DFT results

Crystal, Case, Method, Remark, Result
GaN, "complex of substitutional B on the Ga site and interstitial N, charge +3, Cs symmetry, local vibrational mode: the 13th highest of 13, in a phonon gap", r2SCAN, "its lab check passed, but had no case like this", harmonic vibrational frequency 357 cm⁻¹; harmonic local-mode frequency with boron-10 substituted for the defect's boron-11 atom 358 cm⁻¹
"dimerized Si(100) slab (2×1 reconstruction, one terminal H per dimer atom)", "band of the C-C stretch of CH bonded to two C (mixed with the Si-C stretch of C bonded to two C and Si; bend of CH bonded to two C; the 4th highest in wavenumber of 4 such; one mode per cell) at the reacting site after the step Si-H* + SiPh(OMe)3 → Si-SiPh(OMe)2* + MeOH, 1.2 nm² cell", PBEsol, the product may have lower forms, harmonic frequency 1106 cm⁻¹